Crystal  Symmetry  Method  Result
Ba3AuP  P21/m  r2SCAN+rVV10  average partial charge on barium by Bader partitioning 1.03 e; average partial charge on gold by Bader partitioning -1.22 e; average partial charge on phosphorus by Bader partitioning -1.88 e
Co2 Ni1 Si2  No. 127  r2SCAN  free-carrier plasma frequency 3.31 eV; Fermi velocity vF (rms) 2.93 ×10⁵ m/s; ρ·λ 14.0 ×10⁻¹⁶ Ω m²; lowest Drude plasma frequency 2.74 eV; maximum plasma frequency 4.23 eV; figure of merit ρλ along the optimal transport axis 8.79 ×10⁻¹⁶ Ω m²
Cr1 Hf1 Si1  No. 62  r2SCAN  bulk modulus B0 134 GPa
Au1 S3 Sb1  No. 14  r2SCAN+SOC  VB spin splitting 0.00 meV; valence-band spin-splitting coefficient α 0.00 eV Å; conduction-electron spin splitting 0.00 meV; spin-splitting strength α in the conduction band 0.00 eV Å
vistepite (Mn4SnH2Si4B2O18)  -  r2SCAN+U  E_hull 0.0 meV/atom; volumetric mass density 3.71 g/cm^3; formation energy with SOC -2.500 eV atom⁻¹
NiRh2Zn4  I4/mmm  r2SCAN  Vzz(Zn) 8.05 ×10²¹ V/m²; quadrupole asymmetry parameter for zinc 0.36; magnitude of the Zn quadrupole coupling constant 23.8 MHz; highest ν_NQR(Zn) 6.96 MHz
Cs2 Cu2 K4 O5  No. 5  r2SCAN+U  magnitude of the Cu quadrupole coupling constant 16.6 MHz; highest ν_NQR(Cu) 8.57 MHz
Ca1 Co1 Sn2  No. 63  r2SCAN  bulk modulus B0 59 GPa
double perovskite Mn2FeReO6  -  r2SCAN+U  Vzz(Re) -21.5 ×10²¹ V/m²; quadrupole asymmetry parameter for rhenium 0.92; magnitude of the Re quadrupole coupling constant 1009 MHz; highest ν_NQR(Re) 271 MHz
Sr3Rh2O7  I4/mmm  r2SCAN  electronic density of states at the Fermi level N(EF) 0.39 per eV per atom
Rb8CmO6  No. 2  r2SCAN+rVV10  average partial charge on rubidium by Bader partitioning 0.76 e; average Bader charge of Cm 2.20 e; average partial charge on oxygen by Bader partitioning -1.38 e
Au5 Ga2 La1 Sn1  No. 123  r2SCAN  bulk modulus B0 99 GPa